Calculated properties

We ran a mean-field microkinetic model on rev-vdW-DF2 (worse than guessing on published processes) on thermal ALD of Pt on Pt(111) from Pt(CH3)2(cod), then chd (doses: 10 Pa for 2 s then 100 Pa for 10 s, with 5 s purges, chd: 1,3-cyclohexadiene, cod: 1,5-cyclooctadiene) (remark: this model missed its lab check; the precursor already loosens a ligand as it lands; the model has no sink for the precursor's carbon, so any that stays limits growth; no growth of Pt, with solid C favoured; that may be false, as this functional puts deposition too far uphill) and found that its net Pt growth per cycle (100 °C) is 0.00 atoms/nm², its net Pt growth per cycle (200 °C) is 0.00 atoms/nm², its net Pt growth per cycle (300 °C) is 0.023 atoms/nm² and its net Pt growth per cycle (400 °C) is 0.00 atoms/nm².